First-principles data

We ran optB88-vdW//r2SCAN+rVV10 on the reaction HfCp(NMe2)3 → C11H22HfN3* + H* (by C-H scission; HfCp(NMe2)3 = (cyclopentadienyl)tris(dimethylamido)hafnium) at a full inhibitor layer of aniline (bound by aniline → C6H6N* + ½ H2; 1.9 per nm²) on pristine Ru(0001) (1.57 nm² of surface per supercell) (remark: not checked against measurements) and found that its ΔETS (vs. separated reactants) is -0.36 eV, its surface reaction barrier starting from the adsorbed state is 0.87 eV, its change in transition-state energy on inhibition, inhibited minus uninhibited, most favourable site on each surface is 1.81 eV and its ΔE, separated reactants → adsorbed products is -1.17 eV.
When the reaction MoCl5 → MoCl4* + Cl* at a full inhibitor layer of butylsilane (bound by SiH3(nBu) + H* → SiC4H11* + H2; 2.7 per nm²), less one molecule per cell, on amorphous Al2O3 with 7.2 OH per nm² (1.11 nm² cell) is calculated with rev-vdW-DF2//r2SCAN+rVV10 (remark: not checked against measurements; from a constrained structure, not a true saddle; one patch of a glass that a learned potential made; the constraint may raise the top; the slab has a lower form), the ΔETS (vs. separated reactants) is -0.80 eV, the surface reaction barrier starting from the adsorbed state is 0.34 eV and the change in transition-state energy on inhibition, inhibited minus uninhibited, most favourable site on each surface is 0.61 eV.
When the reaction Si-O + NH3 → Si-NH2 + H-O of one molecule with one Si-O bond in organosilicate glass (SiCOH) with one methyl group to each Si (modelled as Si22C22O33H66) (at one 1.63 Å bond picked as typical, with the attacked Si bonded to 3 O and 1 C, and the leaving O to 2 Si at an angle of 133° to the bond) is calculated with rev-vdW-DF2 on r2SCAN+rVV10 geometries (remark: barely checked against measurements; the glass is a bond-switching model; probably about 0.2 eV too low, to judge by coupled cluster on molecules), the E(TS) − E(free molecule) − E(empty glass) is 1.45 eV and the E_act with respect to the molecule's most favorable state next to the bond is 1.51 eV.
When the reaction O-[C8H11O2Si]* + Hf(NMe2)4 → O-Hf(NMe2)3* + [C8H11O2Si]NMe2 (Hf(NMe2)4 = tetrakis(dimethylamido)hafnium) at a full inhibitor layer of trimethoxy(phenyl)silane (bound by SiPh(OMe)3 + H* → SiC8H11O2* + CH4O; 2.1 per nm²) on amorphous SiO2 surface bearing 4.1 OH groups per nm² (1.45 nm² of surface per supercell) is calculated with HSE06-D3(BJ)//r2SCAN+rVV10 (remark: not checked against measurements; one patch of a glass that a learned potential made; the slab has a lower form), the ΔETS (vs. separated reactants) is 0.92 eV, the surface reaction barrier starting from the adsorbed state is 1.82 eV, the ΔE, separated reactants → adsorbed products is 0.06 eV and the net reaction energy with reactants and products at infinite separation is -0.37 eV.
We ran HSE06-D3(BJ)//r2SCAN+rVV10 on the reaction O-H* + MoCl5 → O-MoCl4* + HCl at a full inhibitor layer of trimethoxy(propyl)silane (bound by Si(nPr)(OMe)3 + H* → SiC5H13O2* + CH4O; 2.0 per nm²) on amorphous TiO2 surface bearing 4.1 OH groups per nm² (1.46 nm² of surface per supercell) (remark: not checked against measurements; from a constrained structure, not a true saddle; one patch of a glass that a learned potential made) and found that its ΔETS (vs. separated reactants) is -0.07 eV, its surface reaction barrier starting from the adsorbed state is 0.80 eV and its change in transition-state energy on inhibition, inhibited minus uninhibited, most favourable site on each surface is 1.05 eV.
When the reaction HfCl4 → HfCl3* + Cl* at a full inhibitor layer of iodoethane (bound by EtI → C2H5* + I*; 1.7 per nm²), less one molecule per cell, on amorphous HfO2 with 6.7 OH per nm² (1.19 nm² cell) is calculated with optB88-vdW//r2SCAN+rVV10 (remark: not checked against measurements; one patch of a glass that a learned potential made), the ΔETS (vs. separated reactants) is -1.18 eV, the surface reaction barrier starting from the adsorbed state is 1.16 eV, the change in transition-state energy on inhibition, inhibited minus uninhibited, most favourable site on each surface is 0.82 eV and the ΔE, separated reactants → adsorbed products is -1.29 eV.
We ran rev-vdW-DF2 on r2SCAN+rVV10 geometries on the reaction Si-F + HF → Si-F + HF of one molecule with one Si-F bond in fluorine-doped silicate glass (SiOF) with 7 at% F (Si36F8O68 supercell) (at one typical bond of length 1.58 Å, where the Si under attack is bound to F at 1.58 Å and three O at 1.60, 1.60 and 1.61 Å, and the departing F to 1 Si) (remark: barely checked against measurements; the glass is a bond-switching model; probably about 0.2 eV too low, to judge by coupled cluster on molecules) and found that its E(TS) − E(free molecule) − E(empty glass) is 1.16 eV and its E_act with respect to the molecule's most favorable state next to the bond is 1.45 eV.
We ran r2SCAN on r2SCAN+rVV10 geometries on the reaction Na-O + H2O → Na-OH + H-O of one molecule with one Na-O bond in Na2Si2O5 glass (one reaction site selected for a low transition state, bond length 2.48 Å, 4 O on the attacked Na, 1 Si and 3 Na on the leaving O, angles to that bond at O of 96°, 120° and 121°) (remark: barely checked against measurements; a learned potential made the glass; other bonds change too; probably about 0.2 eV too low, to judge by coupled cluster on molecules; the search is unsure in glasses with a metal; leaves out any barrier to the bond's final parting; includes a lasting rearrangement of the glass) and found that its E(TS) − E(free molecule) − E(empty glass) is -0.54 eV.